{"compound": "H-terminated Si₀.₅Ge₀.₅(100)-(2×1) (one H per dimer atom)", "system": "surface Si atom (bonded to H, Si and Ge, and to C of the adsorbate; 0.1 Å above the adsorbate-free surface's top heavy atom) beside reacted C2H2 (inserted into a surface Ge-Si bond), at a coverage of 0.82/nm²", "method": "HSE06 ΔSCF on r²SCAN+rVV10 geometries", "remark": "one random arrangement of the alloy; other products may be lower", "Si 2p3/2 core ionization energy (relative to the vacuum level of the surface with no adsorbate, calibrated using one experimental peak) [eV]": 104.37, "Si 2p3/2 CLS relative to the substrate component [eV]": 0.36}
{"compound": "bare β-Si3N4(0001)", "system": "surface Si atom (bonded to 3 N, and to O of the adsorbate; 0.3 Å below the adsorbate-free surface's top heavy atom) beside reacted HCOOH (split into OH (on Si) and CHO (on N and Si)), coverage 0.67 per nm²", "method": "PBEsol ΔSCF on r²SCAN+rVV10 geometries", "remark": "its lab check passed, but had no case like this; the surface is metastable, as it has a lower form; other products may be lower", "Si 2p3/2 core ionization energy (relative to the vacuum level of the surface with no adsorbate, calibrated using one experimental peak) [eV]": 106.99, "Si 2p3/2 CLS relative to the substrate component [eV]": 0.26}
{"compound": "α-cristobalite SiO₂(101) slab with single (Q3) silanols at a coverage of 4.9 nm⁻²", "system": "Si atom (in a molecule with no bond to the surface; bonded to 3 H and N) of intact adsorbed SiH3(NMe2), at a coverage of 0.61/nm²", "method": "HSE06 ΔSCF on r²SCAN+rVV10 geometries", "remark": "its lab check passed, but had no case like this", "Si 2p3/2 core ionization energy (relative to the vacuum level of the surface with no adsorbate, calibrated using one experimental peak) [eV]": 106.86, "Si 2p3/2 CLS relative to the substrate component [eV]": -1.83}
{"compound": "bare (010) surface of NiSi (space group Pnma, b < a and b < c)", "system": "surface Si atom (bonded to 4 Ni and Si, and to I of the adsorbate; level with the adsorbate-free surface's top heavy atom) beside intact adsorbed SiI4, at a coverage of 0.89/nm²", "method": "RPBE ΔSCF on r²SCAN+rVV10 geometries", "remark": "its lab check passed, but had no case like this; the thin slab distorts; the surface is metastable, as it has a lower form; partly dissociated, with a bond stretched by over 18%; at best metastable, as a reacted form is lower", "Si 2p3/2 binding energy (referenced to the Fermi level, calibrated to one measured line) [eV]": 99.81, "Si 2p3/2 CLS relative to the substrate component [eV]": 0.14}
{"compound": "bare CoSi2(111), ending in a Si-Co-Si trilayer", "system": "surface Si atom (bonded to 3 Co and 2 Si, and to F of the adsorbate; 0.3 Å below the adsorbate-free surface's top heavy atom; one of 2 alike) beside intact adsorbed MoF6, coverage 0.91 per nm²", "method": "RPBE ΔSCF on r²SCAN+rVV10 geometries", "remark": "its lab check passed, but had no case like this; partly dissociated, with a bond stretched by over 18%; at best metastable, as a reacted form is lower", "Si 2p3/2 binding energy (referenced to the Fermi level, calibrated to one measured line) [eV]": 100.19, "Si 2p3/2 CLS relative to the substrate component [eV]": 0.70}
{"compound": "(2×1)-reconstructed Si(100) surface with each dimer atom capped by one Cl", "system": "surface Si atom (bonded to 3 Si, and to Si of the adsorbate; 1.9 Å below the adsorbate-free surface's top heavy atom) beside reacted SiCl2 (turned into Cl3Si (with Cl from the slab, on Si)), at a coverage of 0.85/nm²", "method": "PBEsol ΔSCF on r²SCAN+rVV10 geometries", "remark": "its lab check passed, but had no case like this; other products may be lower", "Si 2p3/2 core ionization energy (relative to the vacuum level of the surface with no adsorbate, calibrated using one experimental peak) [eV]": 105.15, "Si 2p3/2 CLS relative to the substrate component [eV]": 0.14}
{"compound": "AlN(10-10) with 1 ML of NH₂ on Al and 1 ML of H on N (1 ML = one per top-layer atom of that element)", "system": "Si atom (in SiH3; bonded to 3 H, and to N of the surface) of the adsorbed product of the step N-H* + SiH3(NiPr2) → N-SiH3* + HNiPr2, at a coverage of 1.08/nm²", "method": "r²SCAN ΔSCF on r²SCAN+rVV10 geometries", "remark": "its lab check passed, but had no case like this; the product may have lower forms", "Si 2p3/2 core ionization energy (relative to the vacuum level of the surface with no adsorbate, calibrated using one experimental peak) [eV]": 105.10}